Calculated properties

| Compound | Space group | Case | Method | Result |
|---|---|---|---|---|
| TiPt2Se3S3 | - | sheet, on the lattice of SnPt2Se3S3 | PBE+D3(BJ) | calculated band gap 0.00 eV |
| HfZrSe2Te2 | P2/m | - | r2SCAN+D3(BJ) | lattice constant a 6.579 Å; lattice constant b 3.873 Å; lattice constant c 6.691 Å; density 6.660 g/cm³; mean distance to the nearest neighbour 2.743 Å; β of the conventional cell 93.05 ° |